Simulation summary

According to r²SCAN+rVV10, Hg2CdTeS2 (space group Cmc21) has a net magnetization of 0.00 μB/atom.
At the HSEsol level, triclinic Cs12Pb11ZnBr24Cl12 (space group P1) shows a net magnetization of 0.00 μB/atom.